Lu<sub>2</sub>WO<sub>6</sub> [P2/c, No. 13], calculated at 300 K by r²SCAN => phonon frequency below which 50% of the heat is carried for a grain size of 100 nm 65 cm⁻¹, phonon frequency below which 90% of the heat is carried for a grain size of 100 nm 166 cm⁻¹
Li<sub>2</sub>CoSnS<sub>4</sub> [Pc, No. 7] by r2SCAN and PBEsol+U => elastic tensor component C<sub>46</sub> 0.8 GPa
Gd2Ti2O7 [Fd-3m], O 1s core level by HSE => E<sub>B</sub> referred to the valence-band maximum (VBM) 526.30 eV
HgC<sub>4</sub>N<sub>2</sub>H<sub>4</sub>Br<sub>2</sub> [C2/m, No. 12], positive charge carriers (holes) by HSE06+SOC => Seebeck coefficient at 600 K and a carrier concentration of 1e+18 cm⁻³ 710 μV/K, Seebeck coefficient at 600 K and a carrier concentration of 1e+19 cm⁻³ 511 μV/K, Seebeck coefficient at 600 K and a carrier concentration of 1e+20 cm⁻³ 312 μV/K, Seebeck coefficient at 600 K and a carrier concentration of 1e+21 cm⁻³ 110 μV/K
calcium carbonate [P-1, No. 2] by r²SCAN => nearest-neighbour bond length d(C–O) 1.28 Å, nearest-neighbour bond length d(Ca–O) 2.34 Å
BaZrV<sub>2</sub>O<sub>8</sub> [P-3m1, No. 164], positive charge carriers (holes) by r2SCAN+SOC => highest power factor normalised by the relaxation time at 300 K 8.2 ×10¹⁰ W/(m K² s), highest power factor normalised by the relaxation time at 600 K 25 ×10¹⁰ W/(m K² s), highest power factor normalised by the relaxation time at 900 K 35 ×10¹⁰ W/(m K² s)
BaMgAsF [P4/nmm, No. 129], calculated at 600 K by r²SCAN => size of cubic forces relative to harmonic forces in per cent for classical thermal motion 27, percent of heat-carrying phonon scattering due to four-phonon processes 14, tunnelling contribution as a percentage of thermal conductivity 5
In<sub>7</sub>AlSb<sub>8</sub> [F-43m, No. 216] by r2SCAN+rVV10 => specific heat capacity at 300 K 0.213 kJ/(kg K)
Cu<sub>2</sub>ZnGeSe<sub>2</sub>S<sub>2</sub> [Pmn2<sub>1</sub>, No. 31] by r²SCAN => low-frequency dielectric constant 10.9
YAlO3 [Pnma], electrons by r2SCAN+SOC => Seebeck coefficient at 300 K and a carrier concentration of 1e+18 cm⁻³ -634 μV/K, Seebeck coefficient at 300 K and a carrier concentration of 1e+19 cm⁻³ -436 μV/K, Seebeck coefficient at 300 K and a carrier concentration of 1e+20 cm⁻³ -239 μV/K, Seebeck coefficient at 300 K and a carrier concentration of 1e+21 cm⁻³ -70 μV/K
clinopyroxene CaZnGe<sub>2</sub>O<sub>6</sub> by r²SCAN => average Ca vibrational frequency ω<sub>av</sub> 210 cm⁻¹, average Zn vibrational frequency ω<sub>av</sub> 171 cm⁻¹, average Ge vibrational frequency ω<sub>av</sub> 296 cm⁻¹, average O vibrational frequency ω<sub>av</sub> 461 cm⁻¹
YInTe<sub>3</sub> [Ama2, No. 40] by r2SCAN+rVV10 => percentage change in lattice constant a for a volume change of 1% 0.09, per cent change in b-axis length for a unit-cell volume change of 1 per cent 0.72, axial strain ε<sub>c</sub> (%) at a volume strain of 1% 0.19